Computed values

amorphous Y41Zr38Hf21 oxide was studied in r2SCAN+rVV10 (remark: a learned potential made the glass), where its phonon heat capacity C$_v$(500 K) in the harmonic approximation equals 0.459 J g⁻¹ K⁻¹ and its phonon heat capacity C$_v$(600 K) in the harmonic approximation equals 0.473 J g⁻¹ K⁻¹. Within r2SCAN+rVV10, amorphous C59H20Si11O10 at 2.711 g/cm³ (remark: a learned potential made the glass; the glass is under strong stress) is found to have a phonon heat capacity C$_v$(500 K) in the harmonic approximation of 1.23 J g⁻¹ K⁻¹ and a phonon heat capacity C$_v$(600 K) in the harmonic approximation of 1.39 J g⁻¹ K⁻¹. Within r2SCAN+rVV10, melt-quenched amorphous Hf$_{0.61}$Ta$_{0.39}$O$_{2.2}$ (remark: a learned potential made the glass) is found to have a phonon heat capacity C$_v$(500 K) in the harmonic approximation of 0.329 J g⁻¹ K⁻¹ and a phonon heat capacity C$_v$(600 K) in the harmonic approximation of 0.340 J g⁻¹ K⁻¹. melt-quenched amorphous Ga$_{0.32}$In$_{0.24}$Sn$_{0.24}$Zn$_{0.2}$O$_{1.52}$ was studied in r2SCAN+rVV10 (remark: a learned potential made the glass), where its phonon heat capacity C$_v$(100 K) in the harmonic approximation equals 0.182 J g⁻¹ K⁻¹, its phonon heat capacity C$_v$(150 K) in the harmonic approximation equals 0.267 J g⁻¹ K⁻¹, its phonon heat capacity C$_v$(200 K) in the harmonic approximation equals 0.332 J g⁻¹ K⁻¹, its phonon heat capacity C$_v$(250 K) in the harmonic approximation equals 0.381 J g⁻¹ K⁻¹, its phonon heat capacity C$_v$(300 K) in the harmonic approximation equals 0.416 J g⁻¹ K⁻¹ and its phonon heat capacity C$_v$(400 K) in the harmonic approximation equals 0.461 J g⁻¹ K⁻¹.